Crystal & Symmetry & Case & Method & Remark & Result \\
\hline
CrGaS$_{3}$ & C2/c & for T = 600 K & r²SCAN & - & lattice component of thermal conductivity (κ$_{l}$) 3.5 W/mK; isotopically pure lattice thermal conductivity 3.5 W/mK; polycrystalline lattice thermal conductivity (100 nm grain size) 2.0 W/mK; thermal diffusivity α (lattice only) 1.7 mm²/s; volumetric heat capacity at constant volume 2.13 MJ/(m³ K); heat-capacity-weighted anharmonic linewidth-to-frequency ratio in percent 4.9 \\
LaO$_{8}$P$_{2}$V & C2 & for T = 600 K & r2SCAN+U & - & κ$_{L}$ along a 1.7 W/mK; b-direction phonon thermal conductivity k$_{ph}$ 2.3 W/mK; lattice thermal conductivity along the c axis 1.5 W/mK \\
Li4SrBi2 & R-3m & at 300 K & r²SCAN & - & lattice component of thermal conductivity (κ$_{l}$) 2.3 W/mK; isotopically pure lattice thermal conductivity 2.3 W/mK; polycrystalline lattice thermal conductivity (100 nm grain size) 1.6 W/mK; thermal diffusivity α (lattice only) 1.5 mm²/s; volumetric heat capacity at constant volume 1.54 MJ/(m³ K); heat-capacity-weighted anharmonic linewidth-to-frequency ratio in percent 3.2 \\
Mn$_{2}$Se$_{4}$V & C2/m & for T = 600 K & r²SCAN & metallic, and in good metals electrons carry most of the heat; the lattice part leaves out scattering by electrons, so may be too high & lattice component of thermal conductivity (κ$_{l}$) 1.2 W/mK; isotopically pure lattice thermal conductivity 1.2 W/mK; polycrystalline lattice thermal conductivity (100 nm grain size) 1.1 W/mK; thermal diffusivity α (lattice only) 0.62 mm²/s; volumetric heat capacity at constant volume 2.00 MJ/(m³ K); heat-capacity-weighted anharmonic linewidth-to-frequency ratio in percent 5.9 \\
Ni$_{7}$PdSi$_{8}$ & P$\bar{1}$ & for T = 300 K & r²SCAN & metallic, and in good metals electrons carry most of the heat; the lattice part leaves out scattering by electrons, so may be too high & κ$_{L}$ along a 6.6 W/mK; b-direction phonon thermal conductivity k$_{ph}$ 6.7 W/mK; lattice thermal conductivity along the c axis 6.2 W/mK \\
HgNa$_{4}$P$_{2}$ & R$\bar{3}$m & for T = 300 K & r2SCAN+rVV10 & - & lattice component of thermal conductivity (κ$_{l}$) 2.4 W/mK; isotopically pure lattice thermal conductivity 2.4 W/mK; polycrystalline lattice thermal conductivity (100 nm grain size) 1.8 W/mK; thermal diffusivity α (lattice only) 1.6 mm²/s; volumetric heat capacity at constant volume 1.52 MJ/(m³ K); heat-capacity-weighted anharmonic linewidth-to-frequency ratio in percent 3.7 \\
GeInO$_{6}$Sb & P4$_{2}$nm & for T = 600 K & r²SCAN & - & κ$_{L}$ along a 8.3 W/mK; b-direction phonon thermal conductivity k$_{ph}$ 8.3 W/mK; lattice thermal conductivity along the c axis 9.3 W/mK \\
nickel orthotellurate & R3 & for T = 300 K & r2SCAN+U & - & κ$_{L}$ along a 13 W/mK; b-direction phonon thermal conductivity k$_{ph}$ 13 W/mK; lattice thermal conductivity along the c axis 13 W/mK \\
lead dioxide & Pnma & for T = 600 K & r²SCAN & - & κ$_{L}$ along a 2.2 W/mK; b-direction phonon thermal conductivity k$_{ph}$ 3.3 W/mK; lattice thermal conductivity along the c axis 3.0 W/mK \\
Ba3Se2S & P-3m1 & at 300 K & r2SCAN+rVV10 & - & lattice component of thermal conductivity (κ$_{l}$) 5.5 W/mK; isotopically pure lattice thermal conductivity 5.6 W/mK; polycrystalline lattice thermal conductivity (100 nm grain size) 3.7 W/mK; thermal diffusivity α (lattice only) 4.8 mm²/s; volumetric heat capacity at constant volume 1.16 MJ/(m³ K); heat-capacity-weighted anharmonic linewidth-to-frequency ratio in percent 1.4 \\
RbKTl2O2 & Cm & at 300 K & r²SCAN & - & κ$_{L}$ along a 0.89 W/mK; b-direction phonon thermal conductivity k$_{ph}$ 2.6 W/mK; lattice thermal conductivity along the c axis 1.4 W/mK \\
SrPtRuO6 & P312 & at 300 K & r²SCAN & metallic, and in good metals electrons carry most of the heat; the lattice part leaves out scattering by electrons, so may be too high & κ$_{L}$ along a 6.9 W/mK; b-direction phonon thermal conductivity k$_{ph}$ 6.9 W/mK; lattice thermal conductivity along the c axis 3.0 W/mK \\